## clean m-HfO2(001), surface Hf atom (bonded to 5 O, and to O of the adsorbate; 0.9 Å below the adsorbate-free surface's top heavy atom) beside reacted acetic acid (split into C2H3O (on Hf and O) and OH (on Hf)), coverage 0.95 per nm²
PBEsol ΔSCF on r2SCAN+rVV10 geometries results
remark: its lab check passed, but had no case like this; the surface is metastable, as it has a lower form; other products may be lower; less sure for a transition metal in a compound
binding energy offset of the hafnium 4f7/2 photoemission peak from the substrate's own peak: -0.08 eV

## a free-standing (110) film of 18 cation layers cut from anatase (I41/amd) TiO2, bare
r2SCAN on r2SCAN+rVV10 geometries results
remark: not checked against measurements; these methods wrongly put other TiO2 phases below rutile
energy with the rutile-structured bulk (P42/mnm) taken as zero: 192.3 meV per cation
energy of the parent bulk crystal relative to bulk rutile (P42/mnm): -42.5 meV per cation

## the reaction CHCHCHCHCHO* + O* → CHCHCHCHCO* + OH* on Rh(111)
optB88-vdW//rev-vdW-DF2 results
remark: the same calculation in rev-vdW-DF2 missed its lab check; a lower path, on which other bonds change too, may exist
ΔE‡ from the separately adsorbed reactants: 1.77 eV

## electron-induced dipolar dissociation of gaseous SeO2 into O⁻ and SeO⁺
ωB97M-V//ωB97X-D3(BJ) results
remark: not checked against measurements
thermochemical reaction threshold ΔE(0 K): 12.49 eV

## single Au atom on free-standing monolayer 1H-TaS2 with a single Ta vacancy
RPBE on rev-vdW-DF2 geometries results
remark: not checked against measurements; leaving the opening costs more
trans-sheet penetration energy barrier measured from the deepest adsorption or binding site: 1.44 eV

## clean Si(001)-2×1, band of the Ge-H stretch of GeH bonded to three Si (one mode per cell) at the reacting site after the step AsH3(g) → AsH2* + H* (at neighbouring atoms of two dimers in one row (bare Ge and bare Ge)), 2.4 nm² cell
PBEsol results
remark: not checked against measurements; the product may have lower forms
surface-normal component of the infrared intensity per cell: 7.9 km/mol

## orthorhombic iridium monosilicide (IrSi) (No. 62), random distribution of iridium vacancies, 12.0 per 100 lattice sites, or 24% of the Ir sites
r2SCAN on PBEsol geometries results
remark: a cell changed shape, which a film might not allow
approx. Si share of PDOS(EF): 16 %
approx. Ir share of PDOS(EF): 84 %

## gas-phase reaction Ir(thd)(C2H4)2 + NH3 → Ir(NH2)(C2H4)2 + Hthd, thd: 2,2,6,6-tetramethyl-3,5-heptanedionato
PBE0-D3(BJ) results
remark: not checked against measurements
ΔH(298 K) of reaction: 158.1 kJ/mol
reaction entropy change at 298 K, 1 bar: 63 J/(mol K)